atomic oxygen on the Re monolayer supported on Pt(111) at a strain of +3%; PET-MAD (a learned potential); O adsorption energy at 1/4 ML: -5.12 eV; O adsorption energy from 1/4 to 1/2 ML: -4.81 eV; O adsorption energy from 1/2 to 1 ML: -3.85 eV; upright O vibration at 1/4 ML: 482 cm⁻¹
atomic oxygen on a Ni monolayer on Cu/Ni(111); the mean of r2SCAN and BEEF-vdW; O adsorption energy at 1/4 ML: -2.59 eV; O adsorption energy from 1/4 to 1/2 ML: -1.39 eV; O adsorption energy from 1/2 to 1 ML: 0.169 eV; change in work function at 1/4 ML: 0.67 eV; upright O vibration at 1/4 ML: 513 cm⁻¹; energy of swapping the top two layers under oxygen: 0.40 eV/atom
oxygen on a monolayer of Pt on Pt on W(110) at -3.7% strain; PET-MAD (a learned potential); O adsorption energy at 1/4 ML: -1.71 eV; O adsorption energy from 1/4 to 1/2 ML: -1.29 eV; O adsorption energy from 1/2 to 1 ML: 0.199 eV; upright O vibration at 1/4 ML: 420 cm⁻¹
oxygen on a monolayer of Al on Ru(0001) at +10% strain; PET-MAD (a learned potential); O adsorption energy at 1/4 ML: -5.18 eV; O adsorption energy from 1/4 to 1/2 ML: -5.49 eV; O adsorption energy from 1/2 to 1 ML: -6.00 eV; upright O vibration at 1/4 ML: 300 cm⁻¹
chemisorbed oxygen on Al(111) with +9% lattice strain; BEEF-vdW (Quantum ESPRESSO, free layers: 2, layers: 4); O adsorption energy at 1/4 ML: -4.23 eV; change in work function at 1/4 ML: -0.16 eV
O/Al/Ag/Al(111) at +7% strain; PET-MAD (a learned potential); O adsorption energy at 1/4 ML: -5.27 eV; O adsorption energy from 1/4 to 1/2 ML: -5.91 eV; O adsorption energy from 1/2 to 1 ML: -6.69 eV; upright O vibration at 1/4 ML: 360 cm⁻¹
O-covered Cu(111); PET-MAD (a learned potential); O adsorption energy at 1/4 ML: -2.70 eV; O adsorption energy from 1/4 to 1/2 ML: -1.31 eV; O adsorption energy from 1/2 to 1 ML: 0.429 eV; upright O vibration at 1/4 ML: 475 cm⁻¹
O/Re(1 ML)/Ru(0001); PET-MAD (a learned potential); O adsorption energy at 1/4 ML: -4.21 eV; O adsorption energy from 1/4 to 1/2 ML: -4.31 eV; O adsorption energy from 1/2 to 1 ML: -3.75 eV; upright O vibration at 1/4 ML: 530 cm⁻¹
chemisorbed oxygen on Ta(110) with -3% lattice strain; BEEF-vdW (Quantum ESPRESSO, free layers: 2, layers: 4); O adsorption energy at 1/4 ML: -4.65 eV; change in work function at 1/4 ML: -0.19 eV
O adsorbed on monolayer Ni on V/Cu(111); PET-MAD (a learned potential); O adsorption energy at 1/4 ML: -3.00 eV; O adsorption energy from 1/4 to 1/2 ML: -2.20 eV; O adsorption energy from 1/2 to 1 ML: -0.864 eV; upright O vibration at 1/4 ML: 469 cm⁻¹
O/Zn(1 ML)/Ru(0001); the mean of r2SCAN and BEEF-vdW; O adsorption energy at 1/4 ML: -1.83 eV; upright O vibration at 1/4 ML: 417 cm⁻¹; energy of swapping the top two layers under oxygen: 0.40 eV/atom
O adsorbed on monolayer Ti on Ir/W(110); HSE06 (our DFT code); O adsorption energy at 1/4 ML: -5.99 eV; change in work function at 1/4 ML: -0.03 eV